First-principles data

Td-tungsten(IV) selenide
functional: PET-OMat-S+D3(BJ) (machine-learned potential)
energy relative to the trigonal prismatic (2H) structure: 106.8 meV/atom